Within PET-OMat-S (machine-learned potential), tetragonal GaTlSeTe (space group P4mm, #99) is found to have a formation energy of -0.1 eV/atom.
rhombohedral Al9Co3Sc (space group R32, #155) was studied in PBE, where its formation energy equals -0.4 eV/atom.
orthorhombic TaHfSi4 (space group Amm2, #38) was studied in PBE (remark: doubtful: it includes the strain energy of another functional's geometry), where its formation energy equals -0.4 eV/atom.
Within SCAN, Sr2ZrTiO6 (space group P4mm) (remark: doubtful: it includes the strain energy of another functional's geometry) is found to have a formation energy of -3.6 eV/atom.
Within vdW-DF-cx, monoclinic Sn4Cu3Au (space group P2/m, #10) is found to have a formation energy of 0.0 eV/atom.
Within PBE, IrRu2NiAl4 (space group Pmm2) (remark: doubtful: it includes the strain energy of another functional's geometry) is found to have a formation energy of -0.7 eV/atom.
Within PET-OMat-S (machine-learned potential), tetragonal MoTi2Hf2N5 (space group I4mm, #107) is found to have a formation energy of -1.5 eV/atom.
Within LDA, orthorhombic Zr2PbBaO6 (space group Pmm2, #25) (remark: doubtful: it includes the strain energy of another functional's geometry) is found to have a formation energy of -3.3 eV/atom.
Within PBEsol, tetragonal InPb2SbO6 (space group P4/mmm, #123) (remark: doubtful: it includes the strain energy of another functional's geometry) is found to have a formation energy of -1.3 eV/atom.
rhombohedral dibismuth tritelluride (Bi2Te3) (space group R-3m, #166) was studied in LAK (remark: doubtful: it includes the strain energy of another functional's geometry), where its formation energy equals -0.1 eV/atom. In the lab, Bi2Te3 (R-3m) shows a formation enthalpy of -17.9 kcal/mol (298 K, EMF).
tetragonal RhSrBaO4 (space group I4mm, #107) was studied in PBE, where its formation energy equals -1.9 eV/atom.
Within PET-OMat-S (machine-learned potential), monoclinic WGeSi (space group Cm, #8) is found to have a formation energy of -0.1 eV/atom.
Within PBE, Ti3AgS3 (space group P63/mmc) (remark: doubtful: it includes the strain energy of another functional's geometry) is found to have a formation energy of -0.8 eV/atom.
Within PBEsol, tetragonal BaTiO3 (space group P4mm) is found to have a formation energy of -3.2 eV/atom. Measurements on BaTiO3 (P4mm) find a formation enthalpy of -1641 kJ/mol (tetragonal).
trigonal VWSeTe3 (space group P3m1, #156) was studied in optB88-vdW (remark: doubtful: it includes the strain energy of another functional's geometry), where its formation energy equals -0.2 eV/atom.
WMo2ReS8 (space group P3m1) was studied in SevenNet-l3i5 (machine-learned potential) (remark: doubtful: it includes the strain energy of another functional's geometry), where its formation energy equals -0.7 eV/atom.
tetragonal Ta3SbSe10 (space group P4mm, #99) was studied in PBEsol, where its formation energy equals -0.1 eV/atom.
cubic Fe5Mn3 (space group Im-3m, #229) was studied in PBE, where its formation energy equals 0.1 eV/atom.
Within PBEsol, rhombohedral CdSrF4 (space group R-3m, #166) is found to have a formation energy of -3.0 eV/atom.
Within PET-OMat-S (machine-learned potential), tetragonal Zn2AuCo (space group P4/mmm, #123) is found to have a formation energy of -0.1 eV/atom.
orthorhombic CrPO2S2 (space group Cmmm, #65) was studied in LDA (remark: doubtful: it includes the strain energy of another functional's geometry), where its formation energy equals -1.1 eV/atom.
monoclinic ordered In0.125Al0.875N (space group Cm, #8) was studied in PBE (remark: doubtful: it includes the strain energy of another functional's geometry), where its formation energy equals -1.2 eV/atom.
TaZrC2 (space group P4/nmm) was studied in r2SCAN (remark: doubtful: it includes the strain energy of another functional's geometry), where its formation energy equals -0.9 eV/atom.
Within PBEsol, hexagonal Ni2TiSb (space group P63/mmc, #194) is found to have a formation energy of -0.5 eV/atom.